Calculated properties

YLuCl6 (yttrium lutetium chloride), Te-on-Cl substitution in a sheet, 1 in 24 by r2SCAN → ionization potential 6.8 eV
orthorhombic tridymite (SiO2) (C2221, no. 20), (110) surface, 8.7 Å film by HSE06@PBE → ionization potential 9.6 eV; vs experimental value: SiO2 (amorphous): ionisation energy 9.4 eV
Al5PAs3Sb (Imm2, no. 44), (010) surface, 4.1 Å film by PBE → ionization potential 5.0 eV
Hf2SnS3Se3 (Cm), sheet, 2 layers by PBE0@PBE → ionization potential 6.7 eV